According to optB88-vdW//rev-vdW-DF2, CHCHCCH_ads on rhodium (100) (remark: the same calculation in rev-vdW-DF2 missed its lab check) has a reaction energy of formation from gaseous CH<sub>4</sub> and gaseous H<sub>2</sub> of 3.29 eV.

At the r²SCAN on HSE06 geometries level, the B<sub>Si</sub>–Mg<sub>Si</sub> center in beta-Si<sub>3</sub>N<sub>4</sub> (#176) (charge -2, spin 1/2, about Cs symmetry, nucleus: Si with 4 N at 1.72 to 1.74 Å, 3.36 Å from the atom with the most spin, mean of 2 alike) (remark: the isotropic part lacks core polarization) shows an isotropic hyperfine constant a(²⁹Si) of 2.17 MHz and an A<sub>dip</sub>(²⁹Si) (A∥ = A<sub>iso</sub> + 2A_dip) of -0.49 MHz.

At the HSE level, the Na<sub>Sr</sub>–Na<sub>Sr</sub> center in tetragonal SrTiO<sub>3</sub> (#140) (charge -1, spin 1/2, about C1 symmetry, nucleus: Na with 11 O at 2.60 to 2.97 Å, part of the defect, 6.19 Å from the atom with the most spin) (remark: this charge is never the stable one; some of the distortion may be the host's own) shows a C<sub>Q</sub>(²³Na) of 0.43 MHz and an integrated spin magnetization in the atom's Voronoi volume of 0.000 electrons.

According to r²SCAN + T-matrix and Boltzmann transport, the point defect Ni<sub>i</sub> in monoclinic Ga<sub>2</sub>O<sub>3</sub> (1 × 10^20 defects per cm^3, each with charge +2 and 2 unpaired electrons, no scattering by free carriers, mean over crystal directions) (remark: this method missed its lab check on dopants that give free carriers; the defect's scattering is probably a little low; leaves out scattering by the defect's spin or reorientation) has a lattice contribution to the thermal conductivity at 200 K of 21.0 W/(m·K), a lattice contribution to the thermal conductivity at 400 K of 10.8 W/(m·K) and a lattice contribution to the thermal conductivity at 600 K of 7.47 W/(m·K).

According to r²SCAN+rVV10, cation–anion codoped Pca2₁ ZrO<sub>2</sub> (La on 6.25% of cation sites, F on 3.12% of anion sites) (zero stress, single Zr<sub>30</sub>La<sub>2</sub>O<sub>62</sub>F<sub>2</sub> SQS cell, homogeneous polarization switching with polar and spacer layers interchanged) has a mean anion displacement between the two polarization states, relative to the cations of 0.542 Å and a path-averaged effective charge of an anion of -1.92 e.

At the CCSD(T)//ωB97X-D3(BJ) level, the gas-phase dissociative ionization e⁻ + CuCl(C2Me2) → Cu(C2Me2)⁺ + Cl + 2 e⁻ (C2Me2: 2-butyne) (remark: not checked against measurements) shows a 0 K thermochemical threshold energy of 10.84 eV.

According to LAK on r²SCAN geometries, an In atom (bonded to 5 O; 3.92 Å from the defect) at an O vacancy holding two H (charge +2; as one H on metal and a hydroxyl; the missing O was bonded to 3 In and 1 Zn; nearest metals In at 2.1 Å, In at 2.3 Å, Zn at 2.3 Å, In at 2.6 Å and Ga at 3.3 Å) in amorphous In-Ga-Zn-O (In:Ga:Zn = 4:1:1) (remark: such values missed their lab check, which had only other elements; a learned potential made the glass) has a ¹¹⁵In C_Q of -106 MHz.

At the GGA-PBEsol level, Ru<sub>65</sub>Ti<sub>35</sub> as a non-crystalline solid (generated by melt quenching) (remark: one sample is partly crystalline; a learned potential made the glass) shows a DOS(E<sub>F</sub>) of 0.90 states/(eV atom).

At the TASK level, an O vacancy with added F near the SiO<sub>2</sub>/Si(001) interface (model 3) (1.8 Å into the a-SiO<sub>2</sub> from interface 1) (remark: one site in one model; shallow levels aren't counted; its depth differs with its charge) shows a ground-state charge state in the p-type limit (E<sub>F</sub> at the Si VBM) of 1 e and a defect charge state with the Fermi level at the Si conduction band edge of -1 e.

At the ωB97X-D3(BJ) level, the transition state of the gas-phase ligand metathesis of HfH<sub>2</sub>(CH<sub>3</sub>O)<sub>2</sub> with SiH<sub>4</sub> yielding HfH<sub>3</sub>(CH<sub>3</sub>O) and SiH<sub>3</sub>OCH<sub>3</sub> (reaction path with spin multiplicity 1) shows a length of the forming Si–O bond of 1.86 Å and a BO_Mayer(Si–O) of the forming bond of 0.57.

According to transition-state theory on r²SCAN+rVV10, the reaction Si-O + HCl → Si-Cl + H-O of one molecule with one Si-O bond in BPSG with an atomic ratio B:P:Si = 3:2:14 (modeled as Si<sub>28</sub>B<sub>6</sub>P<sub>4</sub>O<sub>75</sub>) (for one 1.62 Å Si–O bond chosen for its low-energy transition state, attacked Si coordinated by 4 O, leaving O by 2 Si, Si–O–Si angle 137°) (remark: not checked against measurements; the glass is a bond-switching model; rough, as the saddle's unstable mode wasn't resolved; a higher saddle may lie on the way; no tunnelling or back reaction) has a log10 of the pre-exponential factor in s⁻¹ at 25 °C, including the zero-point contribution of 11.3, a lg k at 400 °C (rate constant k in s⁻¹, reactant molecule already beside the bond) of 1.8, a log₁₀ of the pseudo-first-order rate constant per bond in s⁻¹, in equilibrium with gas at 1 bar and 400 °C of -1.3, a log10 of the pre-exponential factor in s⁻¹ at 400 °C, including the zero-point contribution of 11.7, a lg k at 900 °C (rate constant k in s⁻¹, reactant molecule already beside the bond) of 6.1 and a log₁₀ of the pseudo-first-order rate constant per bond in s⁻¹, in equilibrium with gas at 1 bar and 900 °C of 1.5.

At the rev-vdW-DF2//r²SCAN+rVV10 level, the reaction AlCl3(g) + NH2* → NH(AlCl2)* + HCl(g) (exchange with a surface group; the two bonds swap partners) at a surface Al atom on otherwise H-terminated AlN(0001) (75% H coverage of the top-layer atoms, H bonded to a neighbouring Al, lateral cell area 1.00 nm²) (remark: not checked against measurements; a higher saddle may lie on the way; a lower path may exist; no saddle was found; the surface rearranged as it relaxed) shows an E<sub>a</sub> (relative to the path's starting point) of 2.99 eV.